{"compound": "IrCu3", "space_group": "Pm-3m", "method": "r2SCAN+rVV10", "formation energy [eV per atom]": 0.11}
{"compound": "Zn7Se2Te5", "space_group": "R3m", "method": "HSE06 hybrid DFT", "formation energy [eV per atom]": -0.67}
{"compound": "RbSe", "space_group": "Immm", "method": "PET-MAD-S 1.6 (machine-learned potential)", "formation energy [eV per atom]": -1.10}
{"compound": "HfNb2", "space_group": "Cmcm", "method": "HSE06 hybrid DFT", "formation energy [eV per atom]": 0.09}
{"compound": "NiRu3Co4", "space_group": "C222", "method": "optPBE-vdW", "formation energy [eV per atom]": 0.13}
{"compound": "VSiW", "space_group": "I4mm", "method": "r2SCAN+rVV10", "formation energy [eV per atom]": -0.22}
{"compound": "TiVMoCo", "space_group": "F-43m", "method": "SCAN", "formation energy [eV per atom]": -0.22}
{"compound": "CuNiSn4", "space_group": "R-3m", "method": "revTPSS", "remark": "doubtful: it includes the strain energy of another functional's geometry", "formation energy [eV per atom]": -0.14}
{"compound": "SnSi3", "space_group": "Cm", "method": "optB86b-vdW", "remark": "doubtful: it includes the strain energy of another functional's geometry", "formation energy [eV per atom]": 0.11}
{"compound": "MgAg2SnSe4", "space_group": "I-4", "method": "r2SCAN+D3(BJ)", "remark": "doubtful: it includes the strain energy of another functional's geometry", "formation energy [eV per atom]": -0.57}
{"compound": "Pb3Hg2Se3Te2", "space_group": "Cm", "method": "PET-OMat-S (machine-learned potential)", "formation energy [eV per atom]": -0.30}
{"compound": "CaAg2Sn", "space_group": "Fm-3m", "method": "PET-MAD-S 1.6 (machine-learned potential)", "formation energy [eV per atom]": -0.35}
{"compound": "Co3Ge2", "space_group": "R-3m", "method": "MACE-MPA-0 (machine-learned potential)", "formation energy [eV per atom]": -0.17}
{"compound": "LiCa2AgBr6", "space_group": "R3", "method": "PET-MAD-S 1.6 (machine-learned potential)", "formation energy [eV per atom]": -1.93}
{"compound": "CsRb3K2As2", "space_group": "P3m1", "method": "PET-OMAD-S (machine-learned potential)", "formation energy [eV per atom]": -0.30}
{"compound": "GaGe5", "space_group": "P-3m1", "method": "vdW-DF3-opt2", "formation energy [eV per atom]": 0.25}